{"formula": "SiCl₂CH₃* → CH₃* + SiCl₂* step on the Ni-terminated (100) facet of δ-Ni₂Si, indexed with b < a < c", "xc": "harmonic transition-state theory on optB88-vdW//rev-vdW-DF2", "remark": "the same calculation in rev-vdW-DF2 missed its lab check on barriers", "log10 of the forward rate constant in s⁻¹ (200 °C)": 3.7, "log10 of the forward rate constant in s⁻¹ (300 °C)": 5.2, "log10 of the forward rate constant in s⁻¹ (400 °C)": 6.3, "log10 of the backward rate constant in s⁻¹ (300 °C, per site at unit coverages)": 9.9}
{"formula": "the reaction SiCl2* → SiCl* + Cl* on Si/Ti-terminated C54-TiSi2(131) (axes a < b < c)", "xc": "harmonic transition-state theory on rev-vdW-DF2", "remark": "this method missed its lab check on barriers", "log10 of the forward rate constant in s⁻¹ (200 °C)": 12.2, "log10 of the forward rate constant in s⁻¹ (300 °C)": 12.3, "log10 of the forward rate constant in s⁻¹ (400 °C)": 12.3, "log10 of the backward rate constant in s⁻¹ (300 °C, per site at unit coverages)": 9.7, "log10 of the reaction probability per collision from the gas (300 °C)": 0.0}
{"formula": "elementary step SiHN(C(CH₃)(NCH₃))(CH₃)* → H* + SiN(C(CH₃)(NCH₃))(CH₃)* over Si-terminated RhSi(011) (structure type MnP, b < a < c setting)", "xc": "harmonic transition-state theory on optB88-vdW//rev-vdW-DF2", "remark": "the same calculation in rev-vdW-DF2 missed its lab check on barriers", "log10 of the forward rate constant in s⁻¹ (200 °C)": 9.5, "log10 of the forward rate constant in s⁻¹ (300 °C)": 10.2, "log10 of the forward rate constant in s⁻¹ (400 °C)": 10.6, "log10 of the backward rate constant in s⁻¹ (300 °C, per site at unit coverages)": 9.5}
{"formula": "the reaction CO* → C* + O* on Mo(321)", "xc": "harmonic transition-state theory on rev-vdW-DF2", "remark": "this method missed its lab check on barriers", "log10 of the forward rate constant in s⁻¹ (200 °C)": 7.0, "log10 of the forward rate constant in s⁻¹ (300 °C)": 7.9, "log10 of the forward rate constant in s⁻¹ (400 °C)": 8.6, "log10 of the backward rate constant in s⁻¹ (300 °C, per site at unit coverages)": -3.4, "log10 of the reaction probability per collision from the gas (300 °C)": 0.0}